When CaAgBr3 (R-3, #148) is calculated with HSE06, the theoretical band gap is 4.2 eV.
We ran r2SCAN+rVV10 on AgPbI3 (R-3, #148) and found that its enthalpy of formation is -0.5 eV per atom.
When K4Au3I (R-3m, #166) is calculated with HSE06, the theoretical band gap is 1.2 eV.
When AgV3Se6 (P-31m, #162) is calculated with r2SCAN+rVV10, the enthalpy of formation is -0.7 eV per atom.
We ran r2SCAN on HB3O5 (P21, #4) and found that its cell volume per atom is 7 Å^3/atom.
We ran r2SCAN on Ba3Mg4Ir4 (I-43m, #217) and found that its density is 7.75 g/cc, its crystal binding energy relative to isolated atoms is 4.01 eV per atom and its density of states at the Fermi energy is 0.06 per eV per atom.
When KFe2SbO5 (P2/c, #13) is calculated with r2SCAN+U, the maximum local magnetic moment is 3.65 μ_B, the saturation magnetic polarisation J_s is 0.00 T and the energy of the lowest non-ferromagnetic order relative to the ferromagnetic state is -291 meV per magnetic atom.
When Sr3Cr10O16 (Pmm2) is calculated with r2SCAN+U, the density is 4.85 g/cc, the energy above the convex hull of competing phases is 37 meV/atom and the density of states at the Fermi energy is 0.02 per eV per atom.
We ran r2SCAN on CoNi2 (Immm, #71) and found that its cell volume per atom is 11 Å^3/atom.
When RbBaCoF6 (F-43m, #216) is calculated with r2SCAN+U, the enthalpy of formation is -3.1 eV per atom.
When KCd4Bi3 (R-3m, #166) (spin polarization neglected) is calculated with r2SCAN, the cell volume per atom is 33 Å^3/atom.
When LaAuO2 (R-3m) is calculated with r2SCAN with spin-orbit coupling, the electronic band gap E_g at the r²SCAN+SOC level is 2.62 eV.
When kyawthuite (BiSbO4) (C2/c) is calculated with r2SCAN, the clamped-ion dielectric permittivity ε(∞) is 5.00.
When FeGa3S6 (P1, #1) is calculated with r2SCAN, the net magnetic moment μ is 0.0 μB per atom.
We ran r2SCAN+U on NiFe3O5F (Pna21, #33) and found that its net magnetic moment μ is 0.3 μB per atom.
We ran PBE on TiV12 (I4/m, #87) and found that its net magnetic moment μ is 0.0 μB per atom.
When Ac2SnI2 (R-3m, #166) is calculated with rev-vdW-DF2, the cell volume per atom is 44 Å^3/atom.
We ran r2SCAN on NiV2O6 (P-3, #147) and found that its density is 4.77 g/cc, its energy above the convex hull of competing phases is 23 meV/atom and its crystal binding energy relative to isolated atoms is 5.66 eV per atom.
When LiBi3O6 (R3) is calculated with r2SCAN+D4, the density is 8.14 g/cc and the energy above the convex hull of competing phases is 115 meV/atom.
We ran r2SCAN on MAB phase Mo2AlB2 and found that its K_0 is 251 GPa.
When K3Al2F9 (P4/mmm, #123) is calculated with r2SCAN, the net magnetic moment μ is 0.0 μB per atom.
We ran r2SCAN+U on Na3Fe2(PO4)3 (C2/c) and found that its enthalpy of formation is -2.4 eV per atom.
When LiNbI2Br4 (P1) is calculated with HSEsol, the cell volume per atom is 32 Å^3/atom.
When gamma-Ag2WO4 (Fd-3m, #227) is calculated with r2SCANh, the net magnetic moment μ is 0.0 μB per atom.